Compound, System, Theory, Remark, Result
amorphous InGaZnO4 (cooled at 3 K/ps), O atom (of those within 4 Å) whose 1s level changes most at interstitial H (charge -1), HSE06 ΔSCF on r2SCAN geometries, not checked against measurements; a learned potential made the glass; most sites include a lasting rearrangement of the glass; most sites probably have a lower form, O 1s ΔBE spread (1σ over 31 sites) 0.41 eV
amorphous InGaZnO_x (In/Ga/Zn molar ratio 3/2/1), hydroxyl's O at interstitial H (charge +1), HSE06 ΔSCF on r2SCAN geometries, a learned potential made the glass; some sites include a lasting rearrangement of the glass, O 1s ΔBE spread (1σ over 32 sites) 0.38 eV